## ferroelectric lithium niobate (R3c, #161), under +6.75% shear between [1-100] and [0001]
PBE results
strain energy: 7.467 meV per atom
shearing stress: 3.289 GPa